a-HfO₂ (6.7 OH/nm²), reaction O-[C3H9Si]* + ZrCl4 → O-ZrCl3* + [C3H9Si]Cl at a full inhibitor layer of (dimethylamino)trimethylsilane (bound by SiMe3(NMe2) + H* → SiC3H9* + C2H7N; 2.5 per nm²), 1.19 nm² cell, gas at 10 Pa by transition-state theory on r2SCAN+rVV10 (remark: not checked against measurements; one patch of a glass that a learned potential made; with estimated vibrations) -> log10 of the net turnover frequency in s⁻¹ at 150 °C, neglecting competing reactions -2.4, log10 of the net turnover frequency in s⁻¹ at 250 °C, neglecting competing reactions -2.1, log10 of the net turnover frequency in s⁻¹ at 350 °C, neglecting competing reactions -2.0
bare TiN(100) surface, bis(ethylcyclopentadienyl)ruthenium adsorbed on a full inhibitor layer of p-toluidine (bound by toluidine → C7H8N* + ½ H2; 5.6 per nm²), less one molecule per cell,, 1.78 nm² cell by optB88-vdW//r2SCAN+rVV10 (remark: not checked against measurements) -> molecular adsorption energy, E(surface + molecule) − E(surface) − E(molecule) -0.95 eV
bare W(110), reaction SiH2(NEt2)2 → SiH2(NEt2)* + NEt2* (SiH2(NEt2)2 = bis(diethylamino)silane) at a full inhibitor layer of butanethiol (bound by BuSH → C4H9S* + ½ H2; 6.1 per nm²), less one molecule per cell,, 1.48 nm² cell, gas at 10 Pa by transition-state theory on rev-vdW-DF2//r2SCAN+rVV10 (remark: not checked against measurements; from a constrained structure, not a true saddle; the final products' energy is unknown; the inhibitors move aside, over an unknown barrier; the reference layer relaxed to a lower form; the top may be a constrained point on the way into the layer; with estimated vibrations) -> log10 of the net turnover frequency in s⁻¹ at 150 °C, neglecting competing reactions -40.3, log10 of the net turnover frequency in s⁻¹ at 250 °C, neglecting competing reactions -33.2, log10 of the net turnover frequency in s⁻¹ at 350 °C, neglecting competing reactions -28.4
clean (111) facet of Cu, bis(cyclopentadienyl)dimethylhafnium adsorbed on a full inhibitor layer of acetic acid (bound by AcOH → C2H3O2* + ½ H2; 6.7 per nm²), 1.48 nm² cell by r2SCAN+rVV10 (remark: not checked against measurements) -> molecular adsorption energy, E(surface + molecule) − E(surface) − E(molecule) -0.46 eV
clean (0001) facet of Ru, (cyclopentadienyl)tris(dimethylamido)hafnium adsorbed on a full inhibitor layer of (dimethylamino)trimethylsilane (bound by SiMe3(NMe2) → SiC5H14N* + ½ H2; 1.9 per nm²), 1.57 nm² cell by optB88-vdW//r2SCAN+rVV10 (remark: not checked against measurements) -> molecular adsorption energy, E(surface + molecule) − E(surface) − E(molecule) -0.93 eV
amorphous SiO2 with 4.1 OH per nm², reaction O-H* + Y(MeCp)3 → O-Y(MeCp)2* + MeCpH (Y(MeCp)3 = tris(methylcyclopentadienyl)yttrium), 1.45 nm² cell by r2SCAN+rVV10 (remark: one patch of a glass that a learned potential made; the slab has a lower form) -> ZPE(TS) − ZPE(separated reactants) -0.08 eV